Computed values

Calculations on Ag2Ru4WTa in No. 12 with r2SCAN+SOC yield a ΔHf of 0.24 eV atom⁻¹.
With HSE06 hybrid DFT, we obtain for Cs2NaAlBr6 in Fm-3m a ΔHf of -1.68 eV atom⁻¹.